Calculated properties

r²SCAN gives Bi2Ta3S6 in P63/mcm a total magnetic moment per atom of 0.0 μ_B/atom.
r2SCAN+rVV10 predicts that K2SO3 in P-3m1 has a heat of formation of -1.9 eV atom⁻¹. Experimentally, K2SO3 (P-3m1) has a formation enthalpy of -1126.8 kJ/mol (298.15 K).
revTPSS predicts that MgAg5 in Cmmm has a V/N of 17 Å^3/atom.
r²SCAN predicts that Sc3Zr2Si3 in P63/mcm has a heat of formation of -0.8 eV atom⁻¹.
r²SCAN predicts that a (210) slab of ordered ScIn0.5Al0.5 in Fm-3m has a surface energy of 1.3 J/m².
r2SCAN+U gives SrCoRuO5 in P21/c a density ρ of 5.46 g/cm³ and an energy above the convex hull of competing phases of 48 meV/atom.
r²SCAN predicts that a (100) slab of Ti3GaN in Pm-3m has a surface energy of 1.7 J/m².
GGA-PBEsol predicts that CuPdSbS3 in P212121 (temperature: 300) has a κ_L in the highest-conductivity direction (BTE, PBEsol, 300 K) of 3.31 W/m·K, an orientation-averaged κ_ph at room temperature with all elements monoisotopic, from PBEsol Boltzmann transport of 2.53 W/m·K, a relative contribution of four-phonon processes to the scattering of heat-carrying modes at room temperature, from the Boltzmann transport equation with the PBEsol functional of 12.2 %, a Λ_50 (PBEsol phonon BTE, 300 K) of 46.7 nm, an a-axis lattice thermal conductivity at room temperature (BTE, PBEsol) of 1.99 W/m·K and a PBEsol phonon thermal conductivity in the b direction at room temperature from Boltzmann transport theory of 3.31 W/m·K.
strained cells' levels (r2SCAN, without spin-orbit coupling) gives Cu2HgSiTe3S in Cm a CBM deformation potential E_def of 3.4 eV.
r2SCAN, from the optical spectrum gives TaNiAs in Pnma a plasma frequency of the Drude term of 2.32 eV.
r2SCAN+D4 gives enargite-type Cu3PS4 a heat of formation of -0.4 eV atom⁻¹.
r²SCAN predicts that CaGa2S4 in Cccm has a static relative permittivity of 11. As measured, CaGa2S4 (orthorhombic, Fddd) has a static permittivity of 15.